Simulation summary

At the r²SCAN level, oxygen interstitial near the heterointerface of an amorphous HfO₂ film on amorphous In₃GaZn₂O₈ (4.3 Å into the amorphous In3GaZn2O8 from interface 2, bonded to 2 In + 2 Zn at charge +2, bonded to 3 In + 1 Zn at charge -2) (remark: one site in one model; a metastable level in HSE06; the glass itself may hold the carrier; the defect moves or rebonds away from this site; the same calculation in HSE06 missed its lab check) shows a +1/0 CTL referenced to the VBM of amorphous In₃GaZn₂O₈ of 0.46 eV.